With r2SCAN, we obtain for an In atom (bonded to 5 O at 2.03 to 2.28 Å) in a-InGaZnO4 at a low density of 5.24 g/cm³ (defect-free, quenched sample 6) (remark: such values missed their lab check, which had only other elements; a learned potential made the glass) a QCC C_Q for In-115 of -387 MHz and an electric-field-gradient (EFG) asymmetry η of 0.36. Calculations on an In atom (bonded to 6 O; 3.95 Å from the defect) at an O vacancy holding one H (charge -1; as H on metal; the missing O was bonded to 1 In and 2 Ga; nearest metals Ga at 1.8 Å, In at 2.0 Å, Ga at 2.7 Å, Ga at 3.0 Å and Ga at 3.5 Å) in amorphous In-Ga oxide (In:Ga = 3:1) with HSE06 on r²SCAN geometries (remark: such values missed their lab check, which had only other elements; a learned potential made the glass; it may ionize in a larger cell; metals trap two of the electrons, and in HSE06 such forms are almost never as stable as charge +1) yield a QCC C_Q for In-115 of -203 MHz. Calculations on an In atom (bonded to 6 O; 3.18 Å from the defect) at an O vacancy holding one H (charge -1; as H on metal; the missing O was bonded to 1 In and 2 Ga; nearest metals Ga at 1.8 Å, Ga at 1.8 Å, In at 2.1 Å, Ga at 3.6 Å and Ga at 3.6 Å) in amorphous oxide with a metal composition of In:Ga:Zn = 2:3:1 with LAK on r²SCAN geometries (remark: such values missed their lab check, which had only other elements; a learned potential made the glass; it may ionize in a larger cell; metals trap two of the electrons, and in HSE06 such forms are almost never as stable as charge +1; the sign means little, as η is near 1) yield a QCC C_Q for In-115 of 206 MHz. With r²SCAN with semicore states, we obtain for an In atom (bonded to 6 O at 2.06 to 2.41 Å) in amorphous In-Ga-Zn oxide (In:Ga:Zn = 3:1:2) (defect-free, quenched sample 1) (remark: such values missed their lab check, which had only other elements; a learned potential made the glass) a QCC C_Q for In-115 of 289 MHz. Calculations on an In atom (bonded to 6 O; 3.31 Å from the defect) at an O vacancy holding one H (charge +1; as H on metal; the missing O was bonded to 3 In; nearest metals In at 1.9 Å, In at 2.2 Å, In at 2.8 Å, In at 3.3 Å and In at 3.6 Å) in amorphous oxide with a metal composition of In:Ga:Zn = 10:1:1 with HSE06 on r²SCAN geometries (remark: such values missed their lab check, which had only other elements; a learned potential made the glass) yield a QCC C_Q for In-115 of 188 MHz. Calculations on an In atom (bonded to 5 O; 3.45 Å from the defect) at an O vacancy holding one H (charge -1; as H on metal; the missing O was bonded to 4 In; nearest metals In at 1.8 Å, In at 2.0 Å, In at 2.6 Å, In at 2.8 Å and In at 3.4 Å) in amorphous In-Ga-Zn oxide (In:Ga:Zn = 4:1:1) with LAK on r²SCAN geometries (remark: such values missed their lab check, which had only other elements; a learned potential made the glass; it may ionize in a larger cell; metals trap two of the electrons, and in HSE06 such forms are almost never as stable as charge +1) yield a QCC C_Q for In-115 of 282 MHz. With HSE06 on r²SCAN geometries, we obtain for an In atom (with a share of the trapped electrons; neighbours O at 2.15, 2.17, 2.28 and 2.40 Å; nearest metal In at 2.83 Å; 1.9 Å from the defect) at an O vacancy (charge 0; the missing O was bonded to 3 In; nearest metals In at 1.8 Å, In at 1.9 Å, In at 2.7 Å, Zn at 3.0 Å and Zn at 3.3 Å) in amorphous In-Zn oxide (In:Zn = 1:1) (remark: such values missed their lab check, which had only other elements; a learned potential made the glass) a QCC C_Q for In-115 of -264 MHz and an electric-field-gradient (EFG) asymmetry η of 0.56. Calculations on an In atom (bonded to 5 O; to 6 O without the defect; 2.44 Å from the defect) at an O vacancy holding one H (charge +1; as H on metal; the missing O was bonded to 2 In and 1 Ga; nearest metals Ga at 1.9 Å, In at 2.2 Å, In at 2.4 Å, Ga at 3.0 Å and Ga at 3.4 Å) in a-InGaO (In:Ga = 1:2) with HSE06 on r²SCAN geometries (remark: such values missed their lab check, which had only other elements; a learned potential made the glass) yield a QCC C_Q for In-115 of -124 MHz. Calculations on an In atom (bonded to 6 O; 3.06 Å from the defect) at an O vacancy holding one H (charge -1; as H on metal; the missing O was bonded to 3 In; nearest metals In at 1.8 Å, In at 2.0 Å, In at 2.5 Å, Zn at 2.6 Å and In at 3.6 Å) in amorphous oxide with a metal composition of In:Ga:Zn = 3:1:1 with r2SCAN (remark: such values missed their lab check, which had only other elements; a learned potential made the glass; metals trap two of the electrons, and in HSE06 such forms are almost never as stable as charge +1) yield a QCC C_Q for In-115 of 80 MHz and an electric-field-gradient (EFG) asymmetry η of 0.29. With HSE06 on r²SCAN geometries, we obtain for an In atom (neighbours O at 2.06, 2.09, 2.12 and 2.30 Å; H at 1.85 Å; nearest metal Ga at 3.11 Å; 1.85 Å from the defect) at an O vacancy holding two H (charge 0; as two H on metals; the missing O was bonded to 4 In; nearest metals In at 1.9 Å, In at 2.4 Å, In at 2.6 Å, In at 3.5 Å and In at 3.6 Å) in amorphous oxide with a metal composition of In:Ga:Zn = 2:1:1 (remark: such values missed their lab check, which had only other elements; a learned potential made the glass; includes a lasting rearrangement of the glass) a QCC C_Q for In-115 of -121 MHz and an electric-field-gradient (EFG) asymmetry η of 0.89. With LAK on r²SCAN geometries, we obtain for an In atom (bonded to 5 O at 2.06 to 2.22 Å) in amorphous In2O3 (a-In2O3) (defect-free, quenched sample 2) (remark: such values missed their lab check, which had only other elements; a learned potential made the glass) a QCC C_Q for In-115 of 227 MHz. Calculations on an In atom (bonded to 6 O; 2.59 Å from the defect) at interstitial H (charge -1; as a hydroxyl; nearest metals Zn at 2.5 Å, Zn at 2.6 Å, In at 2.6 Å, In at 2.6 Å and In at 2.8 Å) in amorphous In-Zn oxide (In:Zn = 2:1) with HSE06 on r²SCAN geometries (remark: such values missed their lab check, which had only other elements; a learned potential made the glass; it may ionize in a larger cell; metals trap two of the electrons, and in HSE06 such forms are almost never as stable as charge +1; includes a lasting rearrangement of the glass) yield a QCC C_Q for In-115 of -334 MHz. Calculations on an In atom (bonded to 5 O; 3.27 Å from the defect) at an O vacancy (charge +2; the missing O was bonded to 3 In and 1 Zn; nearest metals In at 2.3 Å, Zn at 2.5 Å, In at 2.7 Å, In at 3.2 Å and In at 3.3 Å) in a-InZnO (In:Zn = 1:2) with HSE06 on r²SCAN geometries (remark: such values missed their lab check, which had only other elements; a learned potential made the glass) yield a QCC C_Q for In-115 of 240 MHz. With r2SCAN, we obtain for an In atom (bonded to 6 O; 3.25 Å from the defect) at interstitial H (charge -1; as H on metal; nearest metals Zn at 1.6 Å, In at 1.9 Å, In at 2.4 Å, In at 3.1 Å and In at 3.2 Å) in amorphous oxide with a metal composition of In:Ga:Zn = 4:2:3 (remark: such values missed their lab check, which had only other elements; a learned potential made the glass; usually not the lowest form at this charge; includes a lasting rearrangement of the glass) a QCC C_Q for In-115 of -76 MHz and an electric-field-gradient (EFG) asymmetry η of 0.89. Calculations on an In atom (bonded to 5 O; 3.99 Å from the defect) at an O vacancy holding one H (charge +1; as H on metal; the missing O was bonded to 2 In, 1 Ga and 1 Zn; nearest metals In at 2.0 Å, In at 2.2 Å, Zn at 2.5 Å, Ga at 2.8 Å and Zn at 3.6 Å) in amorphous oxide with a metal composition of In:Ga:Zn = 5:1:3 with HSE06 on r²SCAN geometries (remark: such values missed their lab check, which had only other elements; a learned potential made the glass; the structure isn't a minimum in HSE06) yield a QCC C_Q for In-115 of -148 MHz. With HSE06 on r²SCAN geometries, we obtain for an In atom (with a share of the trapped electrons; neighbours O at 2.16, 2.23, 2.27, 2.31 and 2.44 Å; nearest metal Zn at 2.71 Å; 1.89 Å from the defect) at an O vacancy (charge 0; the missing O was bonded to 2 In and 1 Zn; nearest metals Zn at 1.7 Å, In at 1.9 Å, In at 2.1 Å, In at 3.3 Å and Zn at 3.5 Å) in amorphous In-Ga-Zn oxide (In:Ga:Zn = 2:1:3) (remark: such values missed their lab check, which had only other elements; a learned potential made the glass; it may ionize in a larger cell) a QCC C_Q for In-115 of 246 MHz and an electric-field-gradient (EFG) asymmetry η of 0.77. Calculations on an In atom (bonded to 6 O at 2.07 to 2.51 Å) in a-InGaO (In:Ga = 1:1) (defect-free, quenched sample 2) with r²SCAN with semicore states (remark: such values missed their lab check, which had only other elements; a learned potential made the glass) yield a QCC C_Q for In-115 of 266 MHz. Calculations on an In atom (bonded to 6 O; to 5 O without the defect; 2.50 Å from the defect) at interstitial H (charge -1; as a hydroxyl; nearest metals Zn at 2.3 Å, In at 2.5 Å, Zn at 2.5 Å, In at 2.6 Å and Ga at 2.7 Å) in amorphous oxide with a metal composition of In:Ga:Zn = 2:1:2 with LAK on r²SCAN geometries (remark: such values missed their lab check, which had only other elements; a learned potential made the glass; it may ionize in a larger cell; metals trap two of the electrons, and in HSE06 such forms are almost never as stable as charge +1; includes a lasting rearrangement of the glass; the sign means little, as η is near 1) yield a QCC C_Q for In-115 of 149 MHz. With LAK on r²SCAN geometries, we obtain for an In atom (bonded to 6 O; 3.92 Å from the defect) at an O vacancy holding one H (charge -1; as H on metal; the missing O was bonded to 3 In; nearest metals In at 1.9 Å, In at 2.0 Å, In at 2.4 Å, In at 2.7 Å and Zn at 4.0 Å) in a-InZnO (In:Zn = 5:1) (remark: such values missed their lab check, which had only other elements; a learned potential made the glass; the structure isn't a minimum in HSE06; it may ionize in a larger cell; metals trap two of the electrons, and in HSE06 such forms are almost never as stable as charge +1) a QCC C_Q for In-115 of 137 MHz. Calculations on an In atom (bonded to 6 O; 3.21 Å from the defect) at interstitial H (charge +1; as a hydroxyl; nearest metals In at 2.5 Å, Zn at 2.5 Å, Zn at 2.5 Å, Zn at 2.7 Å and In at 2.8 Å) in amorphous In-Ga-Zn oxide (In:Ga:Zn = 1:1:4) with r2SCAN (remark: such values missed their lab check, which had only other elements; a learned potential made the glass; includes a lasting rearrangement of the glass) yield a QCC C_Q for In-115 of 149 MHz and an electric-field-gradient (EFG) asymmetry η of 0.82. With LAK on r²SCAN geometries, we obtain for an In atom (bonded to 5 O; 3.43 Å from the defect) at an O vacancy holding one H (charge -1; as H on metal; the missing O was bonded to 4 Zn; nearest metals Zn at 1.8 Å, Zn at 1.9 Å, Zn at 2.4 Å, Zn at 2.6 Å and Zn at 3.2 Å) in a-InZnO (In:Zn = 1:5) (remark: such values missed their lab check, which had only other elements; a learned potential made the glass; it may ionize in a larger cell; metals trap two of the electrons, and in HSE06 such forms are almost never as stable as charge +1) a QCC C_Q for In-115 of 109 MHz.